According to ωB97X-D3(BJ), gas-phase abstraction from GaF3 by SiCl3 to form GaF2 and SiCl3F has a reaction entropy ΔS_r (298 K, 1 bar) of -1.8 J/(mol K) and a zero-point energy correction to the reaction enthalpy of 2.0 kJ/mol.